| Crystal | Space group | System | observed | Method | Remark | Result |
|---|---|---|---|---|---|---|
| high-temperature clinoenstatite (magnesium metasilicate) | - | +1% biaxial strain parallel to (010), zero out-of-plane strain | - | DFT (PBE) | doubtful | hole effective mass (harmonic mean over directions) 2.829 m_e |
| CaBe2CS | P3m1 | +1.2% biaxial strain parallel to (0001) | - | SevenNet-l3i5 (machine-learned potential) | - | min. optical phonon freq. at Γ (imag. as negative) 163.1 1/cm |
| Pb2Si3C3Sn2 | R3m | - | - | r2SCAN meta-GGA | doubtful: it includes the strain energy of another functional's geometry | ΔHf 0.37 eV atom⁻¹ |
| CdSnTe2 | Cmmm | - | - | DFT-LDA | - | mean atomic volume 28.3 Å^3/atom |
| CuIn2Al3O8 | Cm | -0.8% biaxial strain in the (001) plane | - | DFT (PBE) | - | mean atomic volume 11.3 Å^3/atom |
| Cs2PdC2 | P-3m1 | - | - | GW (G₀W₀@PBE) | - | calculated electronic band gap 2.32 eV |
| tetragonal zirconium dioxide | - | +3% biaxial strain parallel to (001) | unstrained ZrO2 (tetragonal, P42/nmc): band gap 5.8 eV | GW (G₀W₀@PBE) | - | calculated electronic band gap 4.85 eV |
| ordered Al0.5Ga0.5N | P3m1 | - | - | GW (G₀W₀@PBE) | - | calculated electronic band gap 4.06 eV |